The (11-20) facet of trigonal ordered Mg0.5Zn0.5Se (P3m1) (t_film = 8.3 Å) was studied in PW91, where its EA equals 3.79 eV.
The (010) facet of CdSb-type ZnSb (t_film = 11.5 Å) was studied in DFT (PBEsol), where its EA equals 4.06 eV.
The (100) surface of K2HgO2 (I4/mmm) (3.9 Å film) was studied in revPBE+D3(BJ), where its EA equals 0.82 eV.
A sheet of Sc4S3Se3 was studied in WC, where its EA equals 5.01 eV.
Within DFT (PBEsol), a sheet of BaPbSn2F8 is found to have an EA of 1.63 eV.
Within PBEsol+D3(BJ), a 2D sheet of orthorhombic Sb2Se3 (Pnma) (1-layer) is found to have an EA of 4.46 eV. Measurements on Sb2Se3 (Pnma) find an electron affinity of 4.15 eV.
The (110) surface of Ge7Si (C2/m) (13.0 Å film, hydrogen-capped) was studied in DFT (PBEsol), where its EA equals 3.92 eV.
Within HSE06 hybrid DFT, the (100) facet of tetragonal ZrO2 (t_film = 16.3 Å) is found to have an EA of 1.67 eV. As measured, ZrO2 (phase not stated) has an electron affinity of 2.4 eV.